DFT results

When HCHO* dissociation to CH2* and O* on Ir(111) with 1.9 preadsorbed methylcyclopentadienyl groups per nm² (lateral cell area: 1.61 nm²) is calculated with r2SCAN+rVV10//rev-vdW-DF2 (remark: not checked against measurements; an adsorbed state may be short-lived), the ΔE of reaction with adsorbates at infinite separation is -0.26 eV.
We ran HSE06 ΔSCF on r2SCAN+rVV10 geometries on a Cl atom (bonded to Ta; Cl-Ta 2.23 Å) of intact adsorbed TaCl5 on α-cristobalite SiO2(101) with 4.9 F per nm² (coverage 0.61 per nm²) (remark: not checked against measurements) and found that its Cl 2p3/2 core-electron binding-energy shift relative to molecular TaCl5 in the gas phase, Cl bound to Ta, mean over 5 atoms is 0.14 eV.
We ran r2SCAN + transition-state theory with a kT/h prefactor on a dangling orbital on arsenic back-bonded to one In and two Ga atoms close to where Al2O3 meets the In0.5Ga0.5As(110) surface (1.1 Å into the In0.5Ga0.5As from interface 2, the lower (110) face of In0.5Ga0.5As against Al2O3, total charge -1, reaction: As-H + H in a bond of the channel → bare As + H2) (remark: one path at one site in one model; the reactants have a lower arrangement; not checked against measurements) and found that its log₁₀ of the forward reaction rate (s⁻¹) including zero-point energy at 125 °C is 7.9 and its log₁₀ of the forward reaction rate (s⁻¹) including zero-point energy at 400 °C is 10.2.
We ran LDA on boron- and lanthanum-codoped wurtzite AlN, with 4.17% and 4.17% of cation sites occupied, respectively (zero external stress, single Al44B2La2N48 SQS cell, lowest-lying free (unconstrained) switching path found, 48-f.u. cell) (remark: not checked against measurements) and found that its energy barrier for polarization reversal is 76.5 meV per formula unit.
We ran TASK on an O vacancy with added 2 H near the interface of amorphous Al2O3 on monolayer WSe2 (1.7 Å into the amorphous Al2O3 from interface 1) (remark: one site in one model; a metastable level in HSE06; includes a wider rearrangement of the stack; the same calculation in HSE06 missed its lab check) and found that its E_t − E_V (+2/+1, ML WSe2) is 1.44 eV.
When Si-C bond breaking by H3PO4 in the water-solvated Si(OH)2F-CH3 cluster model of a low-permittivity organosilicate (3 extra explicit H2O, [etchant] = 1 M, associative pathway) is calculated with ωB97M-V/SMD//B3LYP-D4 (remark: this method missed its lab check), the electronic energy of the reactant complex relative to the isolated reactants is -48.2 kJ mol⁻¹, the electronic energy of the first transition state (Si-O bond formation) relative to the separated reactants is -19.2 kJ mol⁻¹, the electronic energy of INT (adduct) relative to infinitely separated reactants is -26.8 kJ mol⁻¹, the electronic energy at the second saddle point (breaking Si···C bond, 2 transfers of H) with the separated reactants taken as zero is 102.6 kJ mol⁻¹ and the E_elec(PC) rel. to isolated reactants is -121.4 kJ mol⁻¹.
When an O atom (bonded to 3 Ga; 2.86 Å from the defect) at interstitial H (charge -1; as H on metal; nearest metals Zn at 1.6 Å, Ga at 1.7 Å, Ga at 3.0 Å, Ga at 3.1 Å and Ga at 3.6 Å) in a-GaZnO (Ga:Zn = 5:1) is calculated with LAK on r2SCAN geometries (remark: such values missed their lab check; a learned potential made the glass; usually not the lowest form at this charge), the ¹⁷O NMR quadrupolar coupling parameter C_Q is 5.26 MHz.
When adsorbed TaI5 on Al-terminated Al3Ta(110) carrying 17.2 pre-adsorbed H per nm² (lateral cell area: 1.4 nm²) is calculated with optB88-vdW//rev-vdW-DF2 (remark: the same calculation in rev-vdW-DF2 missed its lab check on clean surfaces; the surface itself rearranges; it may split as it lands; the search may have missed a lower arrangement of the layer; may include a further rebuilding of the surface), the binding energy to the surface (negative if bound) is -2.03 eV.
When an ordered monolayer of the phosphonic acid C8H19O3P (R-PO(OH)2 → RPO3H* + ½ H2, R = octyl) on clean Ta-terminated θ-TaN(0001) is calculated with rev-vdW-DF2 (remark: this kind of calculation missed its lab check; at one density or more, a head's P has sunk onto the metal, so it's no plain phosphonate; at one density or more, a packing that reacted further is lower, so the layer may not last; at one density or more, a proton has passed between the heads, so the equation gives their average form), the surface density that minimises the energy per adsorbed molecule (3.36, 3.84 and 4.48 compared) is 3.84 molecules/nm².
When an O atom (bonded to 1 Al at 1.82 Å and 2 In at 2.09 to 2.28 Å; bonded to the added Al; 3.2 Å into the amorphous In2O3 from the interface) at Al on In's site with added H (charge +3; 4.1 Å into the amorphous In2O3 from the interface) in a stack of amorphous In2O3 capped with amorphous HfO2 is calculated with r2SCAN ΔSCF on HSE06 geometries (remark: atoms' shifts narrowly missed their lab check; one small model of the interface; includes a wider rearrangement of the stack), the O 1s XPS peak shift toward higher binding energy from the average position inside the amorphous In2O3 before the defect is introduced is 0.28 eV.
We ran PBEsol (partly with r2SCAN force constants) + T-matrix on B_Al in B3 AlP (electrically neutral) (remark: not checked against measurements) and found that its lowest resonance frequency of phonon scattering from scattering phase shifts, sharp and broad resonances alike is 6.1 THz.
We ran r2SCAN+rVV10 on rev-vdW-DF2 geometries on an ordered monolayer of the amine C12H27N (R-NH2 → RNH2*, R = dodecyl) on bare Pd(111) surface (5.09 molecules/nm², 1 per cell) (remark: this kind of calculation missed its lab check; r2SCAN+rVV10's magnetism here may be an artefact; such changes were mostly too negative) and found that its change in work function after coating (Δφ) is -3.24 eV.
We ran r2SCAN on the 12 O atoms (those within 4 Å of the defect) at an O vacancy (charge +2; the missing O was bonded to 4 Zn; nearest metals Zn at 2.1 Å, Zn at 2.6 Å, Zn at 2.7 Å, Zn at 2.8 Å and Zn at 3.4 Å) in a-GaZnO (Ga:Zn = 1:5) (remark: not checked against measurements; a learned potential made the glass; without the cell's charged background, about 0.2 eV higher per unit of positive charge) and found that its site-averaged initial-state O 1s CLBE shift relative to the same sites without the defect is 0.23 eV.
We ran transition-state theory on PBEsol with r2SCAN+rVV10's prefactor on an isolated Ru adatom on Ta(110) with 25% Pb in the top layer (remark: not checked against measurements; probably depends on the cell's size; the added element's arrangement is assumed) and found that its hopping rate per path in the easiest direction at 25 °C is 1.8e-16 s⁻¹, its hopping rate per path in the easiest direction at 100 °C is 8.1e-11 s⁻¹, its hopping rate per path in the easiest direction at 250 °C is 0.00023 s⁻¹ and its hopping rate per path in the easiest direction at 400 °C is 0.86 s⁻¹.
When a surface Ru atom (bonded to 4 H and 9 Ru, and to Si of the adsorbate; 0.3 Å above the adsorbate-free surface's top heavy atom; one of 2 alike) beside intact adsorbed SiH3(NEt2) on Ru(0001), with a full layer of H in fcc hollows (coverage 0.99 per nm²) is calculated with RPBE ΔSCF on r2SCAN+rVV10 geometries (remark: its lab check passed, but had no case like this), the Ru 3d5/2 core-level binding energy (CLBE, Fermi-level reference, aligned to one measured peak) is 279.98 eV and the E_B(Ru 3d5/2) − E_B(substrate Ru 3d5/2) is -0.02 eV.
When the reaction CH2NH2* → CH2NH* + H* on Al/Ru-terminated RuAl(110) is calculated with RPBE//rev-vdW-DF2 (remark: not checked against measurements), the ΔE of reaction with adsorbates at infinite separation is -0.25 eV.
When a bilayer of GaSe-type GaInSe2 (Se-Ga-In-Se from the bottom) on SnSe2 in AbC AccA stacking (atomic planes listed from the bottom, A/B/C for anions, layers strained to share one in-plane unit cell) is calculated with rev-vdW-DF2 (remark: not checked against measurements; sensitive to the choice of valence shells), the distance from the top atomic plane of the lower layer to the bottom atomic plane of the upper layer is 3.083 Å.
When an ordered monolayer of the thiol C7H8S (R-SH → RS* + ½ H2, R = benzyl) on bare Pt(111) surface (3.75 molecules/nm², 1 per cell) is calculated with r2SCAN+rVV10 on rev-vdW-DF2 geometries (remark: not checked against measurements), the reaction energy per molecule relative to the uncoated surface and gas-phase molecules (negative = favorable) is -2.15 eV and the work function of the surface without the monolayer is 5.85 eV.
We ran rev-vdW-DF2 on a 5-atom niobium nucleus on the surface of monolayer WSe2 (lowest-energy geometry found, no chemical reaction with the support) (remark: the same calculation in r2SCAN+rVV10 missed its lab check; the intact adatom is only metastable) and found that its −E_form per atom of the adsorbed cluster, relative to isolated adatoms (positive = stable) is 2.78 eV and its single-atom removal energy, referenced to an isolated adatom on the surface is 4.09 eV.
When S_O-C_O in monoclinic HfO2 (charge +1, spin 1/2, on the O site with 3 Hf at a mean 2.08 Å and the O site with 3 Hf at a mean 2.08 Å, about C1 symmetry, nucleus: S with 1 C at 1.72 Å and 4 Hf at 2.42 to 3.06 Å, part of the defect, 1.72 Å from the atom with the most spin) is calculated with r2SCAN on HSE06 geometries (remark: the isotropic part lacks core polarization), the isotropic ³³S hyperfine constant is 2.66 MHz and the ³³S anisotropic hf interaction constant b (A_parallel = a_iso + 2b) is 9.67 MHz.
When an O atom (bonded to 1 Ga and 2 Zn; 2.75 Å from the defect) at an O vacancy (charge +2; the missing O was bonded to 1 Ga and 2 Zn; nearest metals Zn at 1.9 Å, Ga at 2.4 Å, Zn at 2.4 Å, Ga at 2.7 Å and Zn at 2.8 Å) in a-GaZnO (Ga:Zn = 1:1) is calculated with r2SCAN (remark: not checked against measurements; a learned potential made the glass; without the cell's charged background, about 0.2 eV higher per unit of positive charge; with the core hole its sign may differ), the O 1s binding energy shift in the initial-state approximation, relative to the O mean in the pristine film is -0.15 eV and the initial-state ΔBE(O 1s) vs. the same atom without the defect is 0.35 eV.
When perovskite-phase BaTiO3 with 1 yttrium substituted for titanium and 1 hydrogen interstitial for every 8 formula units (lowest-energy config. found, stress = 0, SG P1, pseudocubic a ≤ b ≤ c) is calculated with PBEsol (remark: not checked against measurements; includes local shifts around the defects), the average a-axis polar displacement of titanium atoms is 0.006 Å, the mean Ti polar displacement ⟨u_b⟩ is 0.108 Å and the mean polar off-centring of titanium along the c axis is 0.175 Å.
We ran ωB97M-V//ωB97X-D3(BJ) on the gas-phase dissociative ionization e⁻ + MnCp(CO)(SMe2) → MnCp(SMe2)⁺ + CO + 2 e⁻ (remark: not checked against measurements) and found that its thermochemical threshold E_th(0 K) is 5.81 eV.
When Zr-doped wurtzite ZnO with Zr on 2.08% of cation sites and charge-compensating vacancies on 2.08% of cation sites (fully relaxed, single Zn46ZrO48 SQS) is calculated with LDA (remark: not checked against measurements), the k_t² is 8.4 %.